Simulation summary

Crystal	Space group	System	Functional	Remark	Result
lanthanum-doped ZrO2, monoclinic P21/c polymorph, 6.25% cation-site substitution, 1.56% of O sites vacant as compensation	-	film constrained in plane to the (001) net of the polar phase, biaxially strained by -1%, own lowest-energy orientation, alloy modeled by one Zr30La2O63 SQS	LDA	not checked against measurements	calculated energy gap (counting any defect levels) 3.48 eV
polar orthorhombic (Pca21) Hf0.5Zr0.5O2 with Ti on 6.25% of the cation sites	-	(001) film at -2% biaxial strain, one quasi-random Hf15Zr15Ti2O64 cell, lowest unconstrained path found for polarization reversal in 32 formula units	HSE06 on r²SCAN+rVV10 geometries	-	calculated energy gap (at the transition state) 4.74 eV
monoclinic (P21/c) HfO2 with Sr on 3.12% of the cation sites and compensating vacancies on 1.56% of the O sites	-	clamped to the polar phase's (111) plane at +1% biaxial strain, in its own lowest orientation, one quasi-random Hf31SrO63 cell	r²SCAN	not checked against measurements	calculated energy gap (counting any defect levels) 4.27 eV
antipolar o-HfO2 (Pbca)	-	εxx = εyy = +2% referred to the polar phase's (011) plane, this phase's own lowest-energy orientation	HSE06 on r²SCAN+rVV10 geometries	not checked against measurements	calculated energy gap 5.95 eV
Ba-doped tetragonal (P42/nmc) ZrO2 with Ba on 3.12% of cation sites and compensating vacancies on 1.56% of O sites	-	unstressed, disorder represented by a single Zr31BaO63 quasirandom cell	GGA-PBEsol	not checked against measurements	calculated energy gap (counting any defect levels) 3.85 eV
yttrium-doped wurtzite AlN (25% of cation sites) with dopants filling consecutive basal planes in turn	-	Al36Y12N48 supercell, zero stress	HSE06	this method missed its lab check	calculated energy gap (counting any defect levels) 3.52 eV
ZrO2 (Pca2₁) doped with Si at 3.12% of the cation sublattice	-	unstressed, disorder represented by a single Zr31SiO64 quasirandom cell	r²SCAN+rVV10	not checked against measurements	calculated energy gap (counting any defect levels) 4.39 eV
anatase-phase TiO2 in which 1 Al and 1 Ta replace Ti atoms in a cell of 16 formula units	-	Pmm2 symmetry, lowest in energy of the configurations tested, relaxed at zero stress	DD-PBE0 on r²SCAN+rVV10 geometries	not checked against measurements	calculated energy gap 3.61 eV
Ba-doped SrTiO3 perovskite (4 Ba replacing Sr per 8 f.u.)	-	one quasi-random cell, (001) film clamped to the lattice of SrRuO3, space group P42mc	GGA-PBEsol	not checked against measurements; for one orientation of the dopants	calculated energy gap 1.87 eV
perovskite-phase SrHfO3 with Y occupying 1 of the Hf sites and F occupying 1 of the O sites in 8 formula units	-	most stable arrangement identified, P1 cell fully relaxed at 0 GPa	DD-PBE0 on r²SCAN+rVV10 geometries	not checked against measurements	calculated energy gap 6.27 eV
polar orthorhombic (Pca21) Hf0.5Zr0.5O2 with Ge on 6.25% of the cation sites	-	(111) film at +1% biaxial strain, one quasi-random Hf15Zr15Ge2O64 cell, lowest unconstrained path found for polarization reversal in 32 formula units	HSE06 on r²SCAN+rVV10 geometries	the saddle is unconfirmed	calculated energy gap (at the transition state) 5.84 eV
polar orthorhombic Hf0.5Zr0.5O2 (space group 29) with cation-site Sr at 9.38% and compensating O vacancies on 4.69% of the O sublattice	-	unstressed, disorder represented by a single Zr15Hf14Sr3O61 quasirandom cell	HSE06	not checked against measurements	calculated energy gap (counting any defect levels) 5.22 eV
Ba-doped tetragonal (P42/nmc) ZrO2 with Ba on 3.12% of cation sites and compensating vacancies on 1.56% of O sites	-	film constrained in plane to the (111) net of the polar phase, biaxially strained by +1%, own lowest-energy orientation, alloy modeled by one Zr31BaO63 SQS	r²SCAN+rVV10	not checked against measurements; the tetragonal cell is distorted, and is tetragonal only on average	calculated energy gap (counting any defect levels) 4.09 eV
Cl2V	C2/m, monoclinic	-	rev-vdW-DF2	open d shells are described poorly without a U; on a k-mesh that can miss the band edges	calculated energy gap 1.27 eV
rutile cell of 16 TiO2 formula units with 1 Ti replaced with Zn and 1 O atom removed	-	lowest-energy configuration in the search, zero-stress geometry, symmetry Cm	HSE06 on r²SCAN+rVV10 geometries	not checked against measurements	calculated energy gap 3.56 eV
zinc blende AlN with Lu on 50% of the cation sites	-	stress-free, one quasi-random Al24Lu24N48 cell	HSE06 on r²SCAN+rVV10 geometries	this method missed its lab check	calculated energy gap (counting any defect levels) 3.71 eV
polar orthorhombic (Pca21) ZrO2 with Y on 6.25% of the cation sites and Ta on 6.25% of the cation sites	-	(001) film at 0% biaxial strain, one quasi-random Zr28Y2Ta2O64 cell	HSE06 on r²SCAN+rVV10 geometries	not checked against measurements	calculated energy gap (counting any defect levels) 5.27 eV
van der Waals bilayer of WSSe in AbA BcB registry with the S sides of its two S-W-Se layers facing each other	-	stacking written from the bottom layer up, anion sites capitalized	r²SCAN+rVV10	not checked against measurements	calculated energy gap 1.25 eV
polar orthorhombic HfO2 (space group 29) with cation-site Ca at 3.12% and compensating O vacancies on 1.56% of the O sublattice	-	film constrained in plane to the (111) net of the polar phase, biaxially strained by 0%, own lowest-energy orientation, alloy modeled by one Hf31CaO63 SQS	HSE06 on r²SCAN+rVV10 geometries	not checked against measurements	calculated energy gap (counting any defect levels) 5.21 eV
polar orthorhombic (Pca21) HfO2 with Sc on 12.5% of the cation sites and F on 6.25% of the anion sites	-	stress-free, one quasi-random Hf28Sc4O60F4 cell, uniform polarization reversal with oxygen crossing the cation planes, through Pbcm	HSE06 on r²SCAN+rVV10 geometries	-	calculated energy gap (at the transition state) 5.78 eV
tetragonal (P42/nmc) HfO2 with Si on 6.25% of the cation sites and uncompensated vacancies on 3.12% of the O sites	-	stress-free, one quasi-random Hf30Si2O62 cell	LDA	not checked against measurements	calculated energy gap (counting any defect levels) 1.02 eV
zinc blende GaN with Gd on 50% of the cation sites	-	stress-free, one quasi-random Ga24Gd24N48 cell	HSE06 on r²SCAN+rVV10 geometries	this method missed its lab check; 4f levels left out	calculated energy gap (counting any defect levels) 2.60 eV
the 180° domain wall on (11-20) in wurtzite ZnO	-	the armchair inversion boundary, at +5% biaxial strain across the polar axis	HSE06 on r²SCAN+rVV10 geometries	not checked against measurements; small changes of the gap are unreliable	calculated energy gap (of a single domain, on the supercell's k-mesh) 2.49 eV; calculated energy gap (with the walls, on the supercell's k-mesh) 2.49 eV; VBM position relative to the single-domain VBM 0.01 eV; conduction band minimum relative to that of a single domain 0.01 eV
antipolar Pbca phase of ZrO2 with 3.12% cation-site Gd and 1.56% anion-site F substitution	-	unstressed, disorder represented by a single Zr31GdO63F quasirandom cell	HSE06 on r²SCAN+rVV10 geometries	not checked against measurements; 4f levels left out	calculated energy gap (counting any defect levels) 5.46 eV
rutile TiO2 with 1 Be for Ti and 2 interstitial H in 16 formula units	-	lowest arrangement found, stress-free, space group P1	LDA	not checked against measurements; the rutile cell is partly reconstructed; the rutile cell can't hold a distortion that may lower it	calculated energy gap 1.96 eV
(100) 180° domain wall in tetragonal BaTiO3	-	εxx = εyy = -2.5%, polar axis along z	HSE06 on r²SCAN+rVV10 geometries	not checked against measurements	calculated energy gap (of a single domain, on the supercell's k-mesh) 3.45 eV; calculated energy gap (with the walls, on the supercell's k-mesh) 3.43 eV; VBM position relative to the single-domain VBM 0.00 eV; conduction band minimum relative to that of a single domain -0.01 eV
monoclinic (P21/c) Hf0.5Zr0.5O2 with Sc on 6.25% of the cation sites and compensating vacancies on 1.56% of the O sites	-	clamped to the polar phase's (001) plane at +2% biaxial strain, in its own lowest orientation, one quasi-random Hf15Zr15Sc2O63 cell	r²SCAN+rVV10	not checked against measurements	calculated energy gap (counting any defect levels) 3.90 eV
(Y, Gd)-codoped ZrO2 in the antipolar Pbca structure (6.25% and 6.25% cation substitution, respectively, with compensating vacancies at 3.12% of O sites)	-	unstressed, disorder represented by a single Zr28Y2Gd2O62 quasirandom cell	r²SCAN	not checked against measurements; 4f levels left out	calculated energy gap (counting any defect levels) 4.15 eV
TiO2 (structure type: anatase)	-	Imma-symmetry film with -0.5% equibiaxial strain in the (100) plane	DD-PBE0 on r²SCAN+rVV10 geometries	not checked against measurements	calculated energy gap 3.49 eV
Y-Nb co-doped m-HfO2 (P21/c), 6.25 cat% Y and 6.25 cat% Nb	-	film constrained in plane to the (001) net of the polar phase, biaxially strained by +2%, own lowest-energy orientation, alloy modeled by one Hf28Y2Nb2O64 SQS	LDA	not checked against measurements	calculated energy gap (counting any defect levels) 3.01 eV
wurtzite-structure GaN containing 8.33 at.% calcium and 8.33 at.% hafnium relative to total cations	-	stress-free, single Ga40Ca4Hf4N48 special quasirandom structure, lowest-barrier path found without constraints for polarization reversal in 48 formula units	HSE06 on r²SCAN+rVV10 geometries	-	calculated energy gap (at the transition state) 2.81 eV
wurtzite AlN with Mg on 16.7% of the cation sites and Hf on 16.7% of the cation sites	-	stress-free, one quasi-random Al32Mg8Hf8N48 cell	HSE06 on r²SCAN+rVV10 geometries	this method missed its lab check	calculated energy gap (counting any defect levels) 3.47 eV